Simulation summary

Formula & System & Method & Remark & Result \\
\hline
the reaction Rh(cod)(Cp)* → Rh(cyclo[CCHCHCHCH])(cod)* + H* on Rh(111) precovered with 5.1 O per nm² & 1.57 nm² cell, cod: 1,5-cyclooctadiene & harmonic transition-state theory on RPBE//rev-vdW-DF2 & the barrier may be too high, as the path starts above the reactants' lowest state; any barrier to entering the layer is left out; may be too fast, as any rise to the separated fragments isn't counted & base-10 logarithm of the reaction probability per incident gas molecule at 300 °C, if not blocked by the layer -13.5 \\
amorphous MoO3 with 4.1 OH per nm² (a model of molybdenum's native oxide) & reaction pyridine → C5H4N* + H* (by C-H scission), 1.46 nm² cell & r2SCAN+rVV10 & a structure isn't fully relaxed; one patch of a glass that a learned potential made; other bonds change too & length of the new H-O bond in the product 0.97 Å; length of the new C-O bond in the product 1.32 Å \\